Formula, Case, Functional, Remark, Result
"H-adsorbed Si(111) (θ = 10.4 H/nm², clean starting surface: 2×2 with adatoms and rest atoms)", "removal of one surface atom as SiH4(g), 1.53 nm² supercell", r2SCAN+rVV10, "not checked against measurements; a rebuilt layer, which a real surface needn't reach; an upper bound", "ΔE_removal at the most favorable site found, with any ligands drawn from the surface 2.52 eV"
free-standing (100) slab of monoclinic (P21/c) HfO2 with 6 cation layers, 1 added O (peroxo) per side per 27 Å² cell, r2SCAN+rVV10, not checked against measurements, average cation Bader charge in cation layer 1 (counted from the surface with the higher vacuum level) 2.57 e; average cation Bader charge in cation layer 2 (counted from the surface with the higher vacuum level) 2.64 e; average cation Bader charge in cation layer 3 (counted from the surface with the higher vacuum level) 2.65 e; average cation Bader charge in cation layer 4 (counted from the surface with the higher vacuum level) 2.65 e; average cation Bader charge in cation layer 5 (counted from the surface with the higher vacuum level) 2.64 e; average cation Bader charge in cation layer 6 (counted from the surface with the higher vacuum level) 2.58 e
wurtzite-structure GaN containing 8.33 at.% lithium and 16.7 at.% hafnium relative to total cations, "zero pressure, one Ga36Hf8Li4N48 SQS", r2SCAN, the same calculation in HSE06 missed its lab check, calculated band gap (counting any defect levels) 1.55 eV
amorphous InGaZnO4 with 6.9 OH per nm², "surface Zn atom (bonded to 4 O; 0.8 Å below the adsorbate-free surface's top heavy atom) beside intact adsorbed MgCp2, coverage 0.86 per nm²", HSE06 ΔSCF on r2SCAN+rVV10 geometries, "its lab check passed, but had no case like this; one small patch, and a learned potential made the glass; the surface is metastable, as it has a lower form; partly dissociated, with a bond stretched by over 18%; its calibration, in a metal, may not carry over; a bond of the surface opens", "Zn 2p3/2 binding energy (referenced to the vacuum level of the adsorbate-free surface, calibrated to one measured line) 1026.32 eV"
first transition state in the aqueous cleavage of the Si-Si bond of SiH2(OH)-Si(SiH3)(GeH3)2 (a cluster model of SiGe) by water, "3 further explicit waters, in pure water, direct path with no adduct; at this point: Si-O forms, Si-Si breaks and 2 H transfers", B3LYP-D4/C-PCM, -, r(Si–Si_leaving) 2.772 Å; magnitude of the imaginary vibrational frequency 85 1/cm; Si···O distance for the bond being formed 1.766 Å; angle of the bond being formed to the leaving-group bond 169 degrees
W substituting for one Si atom at a depth of 3.1 Å in Si-terminated PtSi(011), "b < a < c setting, W relaxes off-site", rev-vdW-DF2, a host atom moved far off its site, z(W) − z(top atoms of clean surface) -2.15 Å; W offset from the lattice site 1.14 Å; W–Si nearest-neighbour distance 2.50 Å; W–Pt nearest-neighbour distance 2.60 Å; net Bader charge of W 0.73 e; greatest distance moved by a host atom 1.37 Å
Si dangling bond (backed by two N and one O) with added Cl near the interface of SiO2 on Si3N4, "d_int = 0.7 Å (in a-Si3N4, from interface #2)", r2SCAN, "one site in one model; its depth differs with its charge; the site was built around H, so may be tight; a lower structure may be missing; not checked against measurements", detachment energy of chlorine as a free atom when the Fermi level lies at the valence band edge of amorphous Si3N4 3.01 eV
OH-terminated amorphous SiO2 (4.1 OH nm⁻²), "H2O adsorbed on a full inhibitor layer of bis(dimethylamino)dimethylsilane (bound by SiMe2(NMe2)2 + H* → SiC4H12N* + C2H7N; 2.1 per nm²), surface cell area 1.45 nm²", HSE06-D3(BJ)//r2SCAN+rVV10, r2SCAN+rVV10 missed its lab check on layers' densities and losses; one patch of a glass that a learned potential made; the slab has a lower form, "adsorption energy for molecular (undissociated) adsorption, negative if favourable -0.59 eV"